First-principles data

Within transition-state theory on rev-vdW-DF2//r2SCAN+rVV10, pyridine adsorbed on silicon (100) surface, 2×1 dimer reconstruction, with one hydrogen atom on each dimer atom (1.18 nm² cell, gas at 10 Pa) (remark: not checked against measurements) is found to have a log10 of the equilibrium fractional coverage by the intact molecule at 250 °C, ignoring reactions of -9.7.
Bis(cyclopentadienyl)dimethylhafnium adsorbed on a full inhibitor layer of pyridine (bound by pyridine → C5H4N* + ½ H2; 4.7 per nm²), less one molecule per cell, on bare W(110) (1.48 nm² cell, gas at 10 Pa) was studied in transition-state theory on optB88-vdW//r2SCAN+rVV10 (remark: not checked against measurements; with estimated vibrations), where its log10 of the equilibrium fractional coverage by the intact molecule at 250 °C, ignoring reactions equals -4.1.
Within transition-state theory on optB88-vdW//r2SCAN+rVV10, WF6 adsorbed on a full inhibitor layer of aniline (bound by aniline → C6H6N* + ½ H2; 4.5 per nm²) on bare TiN(100) slab (1.78 nm² cell, gas at 10 Pa) (remark: not checked against measurements; with estimated vibrations) is found to have a log10 of the equilibrium fractional coverage by the intact molecule at 400 °C, ignoring reactions of -7.7.
Within transition-state theory on rev-vdW-DF2//r2SCAN+rVV10, bis(ethylcyclopentadienyl)ruthenium adsorbed on a full inhibitor layer of bis(dimethylamino)dimethylsilane (bound by SiMe2(NMe2)2 + H* → SiC4H12N* + C2H7N; 2.3 per nm²) on hydroxylated m-ZrO2(-111) surface (4.5 bridging OH/nm²) (1.33 nm² cell, gas at 10 Pa) (remark: not checked against measurements; the reference layer relaxed to a lower form; with estimated vibrations) is found to have a log10 of the equilibrium fractional coverage by the intact molecule at 250 °C, ignoring reactions of -10.1.
Within transition-state theory on HSE06-D3(BJ)//r2SCAN+rVV10, HfCl4 adsorbed on a full inhibitor layer of bis(dimethylamino)dimethylsilane (bound by SiMe2(NMe2)2 + H* → SiC4H12N* + C2H7N; 2.1 per nm²) on a-SiO2 slab with 4.1 surface OH per nm² (1.45 nm² cell, gas at 10 Pa) (remark: not checked against measurements; one patch of a glass that a learned potential made; the slab has a lower form; with estimated vibrations) is found to have a log10 of the equilibrium fractional coverage by the intact molecule at 250 °C, ignoring reactions of -3.6.
Within transition-state theory on HSE06-D3(BJ)//r2SCAN+rVV10, tetrakis(tert-butoxo)hafnium adsorbed on Cu2O(100) with a bridging OH density of 5.6 nm⁻², as a model of the native oxide on Cu (1.43 nm² cell, gas at 10 Pa) (remark: not checked against measurements; crowded by its periodic images; includes a rearrangement of the surface) is found to have a log10 of the equilibrium fractional coverage by the intact molecule at 250 °C, ignoring reactions of -5.6.
Within transition-state theory on ωB97M-V//r2SCAN+rVV10, tetrakis(dimethylamido)hafnium adsorbed on a full inhibitor layer of methanethiol (bound by MeSH + OH* → CH3S* + H2O; 3.3 per nm²) on a-HfO2 slab with 6.7 surface OH per nm² (1.19 nm² cell, gas at 10 Pa) (remark: not checked against measurements; one patch of a glass that a learned potential made; with estimated vibrations) is found to have a log10 of the equilibrium fractional coverage by the intact molecule at 250 °C, ignoring reactions of -10.0.
(1,3-cyclohexadiene)(p-cymene)ruthenium adsorbed on a full inhibitor layer of aniline (bound by aniline → C6H6N* + ½ H2; 1.9 per nm²) on clean Ru(0001) surface (1.57 nm² cell, gas at 10 Pa) was studied in transition-state theory on optB88-vdW//r2SCAN+rVV10 (remark: not checked against measurements; with estimated vibrations), where its log10 of the equilibrium fractional coverage by the intact molecule at 250 °C, ignoring reactions equals -3.3.
MoO2Cl2 adsorbed on a full inhibitor layer of benzenethiol (bound by PhSH + NH2* → C6H5S* + NH3; 3.4 per nm²), less one molecule per cell, on amorphous Si3N4 with 4.3 NH2 and 4.3 NH per nm² (1.16 nm² cell, gas at 10 Pa) was studied in transition-state theory on HSE06-D3(BJ)//r2SCAN+rVV10 (remark: not checked against measurements; one patch of a glass that a learned potential made; the slab has a lower form; with estimated vibrations), where its log10 of the equilibrium fractional coverage by the intact molecule at 400 °C, ignoring reactions equals -3.6.
Within transition-state theory on optB88-vdW//r2SCAN+rVV10, (ethylcyclopentadienyl)(pyrrolyl)ruthenium adsorbed on clean Co(0001) surface (0.84 nm² cell, gas at 10 Pa) (remark: not checked against measurements; crowded by its periodic images; the adsorbed molecule has a nearly broken bond) is found to have a log10 of the equilibrium fractional coverage by the intact molecule at 250 °C, ignoring reactions of 0.0.
Within transition-state theory on r2SCAN+rVV10, MoCl5 adsorbed on a full inhibitor layer of 2,2,6,6-tetramethyl-3,5-heptanedione (enol) (bound by Hthd → C11H19O2* + ½ H2; 1.3 per nm²) on clean Mo(110) surface (1.54 nm² cell, gas at 10 Pa) (remark: not checked against measurements; with estimated vibrations) is found to have a log10 of the equilibrium fractional coverage by the intact molecule at 400 °C, ignoring reactions of 0.0.
Within transition-state theory on r2SCAN+rVV10, CF3C2H4SH adsorbed on bare Cu(111) (0.88 nm² cell, gas at 10 Pa) is found to have a log10 of the equilibrium fractional coverage by the intact molecule at 250 °C, ignoring reactions of -4.7.
Tetrakis(dimethylamido)titanium adsorbed on a full inhibitor layer of (dimethylamino)trimethylsilane (bound by SiMe3(NMe2) + H* → SiC3H9* + C2H7N; 3.4 per nm²) on amorphous TiO2 with 4.1 OH per nm² (1.46 nm² cell, gas at 10 Pa) was studied in transition-state theory on rev-vdW-DF2//r2SCAN+rVV10 (remark: not checked against measurements; one patch of a glass that a learned potential made; with estimated vibrations), where its log10 of the equilibrium fractional coverage by the intact molecule at 250 °C, ignoring reactions equals -10.1.
Bis(tert-butylimido)bis(dimethylamido)molybdenum adsorbed on a full inhibitor layer of (dimethylamino)trimethylsilane (bound by SiMe3(NMe2) + H* → SiC3H9* + C2H7N; 2.7 per nm²), less one molecule per cell, on a-Al2O3 slab with 7.2 surface OH per nm² (1.11 nm² cell, gas at 10 Pa) was studied in transition-state theory on r2SCAN+rVV10 (remark: not checked against measurements; crowded by its periodic images; one patch of a glass that a learned potential made; the slab has a lower form; with estimated vibrations), where its log10 of the equilibrium fractional coverage by the intact molecule at 250 °C, ignoring reactions equals -6.0.
MoCl5 adsorbed on AlN(0001), with NH2 on three in four of the top Al atoms and NH3 on the rest (1.00 nm² cell, gas at 10 Pa) was studied in transition-state theory on r2SCAN+rVV10 (remark: not checked against measurements; includes a surface proton's move; the polar slab has an unscreened field), where its log10 of the equilibrium fractional coverage by the intact molecule at 250 °C, ignoring reactions equals -3.3.